DFT results

| formula | system | theory | remark | reaction barrier measured from the adsorbed initial state [eV] | TS energy relative to isolated reactants [eV] | reverse activation barrier [eV] |
|---|---|---|---|---|---|---|
| α-quartz SiO2(10-10) with 7.6 vicinal silanols per nm² | etch step (*O)2SiF2 + HCl(g) → (*O)SiClF2 + *OH (HCl breaking the Si-O back bond; once the site has reacted with 1 HF), 1.31 nm² cell | HSE06-D3(BJ)//r²SCAN+rVV10 with a ωB97M-V cluster correction | r2SCAN+rVV10 missed its lab check on barriers | 1.59 | 1.22 | 0.85 |